We ran DFT (PBEsol) on a neutral Mo-site vacancy in Mo<sub>3</sub>NNi<sub>2</sub> (P4<sub>1</sub>32) (24-atom simulation cell, with respect to the elemental phases) and found that its formation energy is 2.71 eV.